Calculated properties

Q: What does HSE06 ΔSCF on r2SCAN+rVV10 geometries give for an O atom (in Cl3GaHHfO2; bonded to Ga and Hf) of the adsorbed product of the step Ga-O-H* + HfCl4 → Ga-O-HfCl3* + HCl (earlier: GaMe3 binds at O-H and loses Me as CH4, then H2O replaces the grafted group's Me with OH, releasing CH4 (twice)) on (101) surface of α-cristobalite SiO2 with a single-silanol density of 4.9 nm⁻² (adsorbed at an areal density of 0.61/nm²) (remark: its lab check passed, but had no case like this; the product may have lower forms)?
A: The oxygen 1s ionisation energy referred to the adsorbate-free surface's vacuum level after calibration against a single measured line is 536.51 eV and the ΔBE(O 1s) vs. the substrate peak is -1.44 eV.